At the r²SCAN+rVV10 level, BaPbLu4O8 [#38] (remark: doubtful: the cell and its end members may not have kept one structure) shows an energy of mixing ΔE_mix (reference states: BaLu2O4 and PbLu2O4, both in space group Cmcm) of 0.273 meV per atom.